DFT results

compound	system	functional	remark	lower limit of log10 of the uptake rate on bare Si over that on Al2O3 (600 °C)	upper limit of log10 of the uptake rate on bare Si over that on Al2O3 (600 °C)
bare buckled-dimer Si(100)-p(2×2) vs a-Al2O3 (7.2 OH/nm²)	initial uptake of methylsilane with no inhibitor, precursor pressure of 10 Pa	transition-state theory on HSE06-D3(BJ)//r2SCAN+rVV10 (no better than guessing on published processes)	r2SCAN+rVV10 missed its lab check on sticking probabilities; first steps on ideal surfaces, not a film's selectivity; one patch of a glass that a learned potential made; the limits are for a further step that takes 1 s or no time; the slab has a lower form; this approach missed its lab check on selectivity; uptake on Al2O3 may be too high; uptake on bare Si may be too low	3.5	4.6